{"formula": "P42/nmc-phase ZrO2 whose cation sites are 12.5% Tm and whose O sites are 3.12% vacant, the vacancies compensating the dopant", "case": "zero pressure, one Zr28Tm4O62 SQS", "xc": "r2SCAN+rVV10", "remark": "this method missed its lab check", "energy difference from the polar Pca2_1 phase, E − E(Pca2_1) [meV per formula unit]": -39.9}
{"formula": "quartz (silica)", "sg": "P3221, No. 154", "case": "substitutional aluminum on the silicon site adjacent to substitutional aluminum on the silicon site (Al_Si–Al_Si), most stable geometry for each charge state", "xc": "DD-r2SCAN", "remark": "not checked against measurements", "(0/+) donor level above the valence band [eV]": 1.82, "pressure dependence of the (+1/0) level above E_V, d(E_T − E_V)/dP [meV/GPa]": 47, "pressure coefficient of E_C − ε(+1/0) [meV/GPa]": 82}
{"formula": "bare GaN(10-10)", "case": "etch step NF3(g) → 3 F (each on 1 Ga) + N (on 1 N), which frees N2, with the surface's Ga-N formed, and Ga-N and Ga-N parted (NF3 breaking its N-F bond), 0.99 nm² cell", "xc": "r2SCAN+rVV10", "remark": "charges from the smooth valence density", "net charge of the gas-derived atoms at the transition state from Bader analysis [e]": -0.10, "total QTAIM charge of the gas-derived atoms with the reaction products adsorbed [e]": -1.96}
{"formula": "2H-aluminum nitride", "case": "substitutional magnesium on the aluminum site adjacent to substitutional calcium on the aluminum site (Mg_Al–Ca_Al), charge +1, spin 3/2, about Cs symmetry, nucleus: Al with 4 N at 1.86 to 1.91 Å, 3.91 Å from the atom with the most spin, mean of 2 alike", "xc": "PBEsol on HSE06 geometries", "remark": "a state with opposed spins is lower; the ground state is unsure; the isotropic part lacks core polarization", "isotropic ²⁷Al HFCC [MHz]": -6.08, "²⁷Al anisotropic hyperfine constant b (A∥ = a + 2b) [MHz]": 0.18}
{"formula": "β-Si3N4(10-10) surface terminated with 4.5 NH2 and 4.5 NH per nm²", "case": "band of the symmetric N-H stretch of hydrogen-bonded NH2 bonded to Si (one mode per cell) at the reacting site after the step N-H* + HfCl4 → N-HfCl3* + HCl, lateral cell size 1.3 nm²", "xc": "GGA-PBEsol", "remark": "not checked against measurements; the product may have lower forms; rough, from few k-points", "IR intensity per cell summed over both in-plane directions [km/mol]": 120}
{"formula": "Co(CO)3(NO)* → Co(CO)2(NO)* + CO* on the (100) face of CoSi, Co/Si-terminated, with 3.4 CO nm⁻² preadsorbed", "case": "simulation cell of 1.17 nm² in the surface plane", "xc": "harmonic transition-state theory on rev-vdW-DF2", "remark": "this method missed its lab check on clean surfaces' barriers; no saddle, as the path falls straight to the products; may be too fast, as any rise to the separated fragments isn't counted; further bonds break past the saddle", "log10 of the reactive sticking coefficient at 300 °C, neglecting site blocking by the layer": 0.0}
{"formula": "Re", "sg": "P63/mmc", "case": "free-standing 0.48 nm thick (10-10) film, 4 atomic layers, both faces Re-terminated and cut 0.80 Å above the next layer, 300 K, current along [1-210], by projection on atomic spheres", "xc": "r2SCAN meta-GGA", "ballistic conductance projected onto layer 1 from the top, normalized to the total [%]": 30.1, "ballistic conductance projected onto layer 2 from the top, normalized to the total [%]": 19.9}
{"formula": "amorphous MgSiO3", "case": "one H2O molecule, at one cell's lowest site, centred 2.45 Å from the nearest atom of the undisturbed glass, closest contact H to O 1.81 Å", "xc": "r2SCAN on r2SCAN+rVV10 geometries", "remark": "not checked against measurements; a learned potential made the glass; bonds of the glass change; for the intact gas, which may also react with the glass", "solution energy (relative to the free gas, negative if bound) [eV]": -1.34}